Computed values

r2SCAN+rVV10 gives a shorted capacitor of polar (Pca21) Hf0.5Zr0.5O2 (001) on Ti-ended TiN(111) and under Nb-ended NbN(111) (8 cation planes thick, ordered alloy, rock-salt TiN and rock-salt NbN strained to fit the film, abrupt single-domain model, polarization counted from cubic fluorite, polarized toward the top interface, planes counted from the interface that the polarization points away from) (remark: not checked against measurements; an electrode reconstructed) a mean cation Bader charge in cation plane 7 of 2.64 e and a mean cation Bader charge in cation plane 8 of 2.12 e.

r2SCAN+rVV10 gives a shorted capacitor of polar (Pca21) Hf0.5Zr0.5O2 (001) between W(110) electrodes (8 cation planes thick, ordered alloy, bcc W strained to fit the film, abrupt single-domain model, polarization counted from cubic fluorite, with Ta in place of the metal of the electrode's first plane at its top interface, polarized toward the top interface, planes counted from the interface that the polarization points away from) (remark: not checked against measurements) a mean cation Bader charge in cation plane 7 of 2.66 e and a mean cation Bader charge in cation plane 8 of 2.18 e.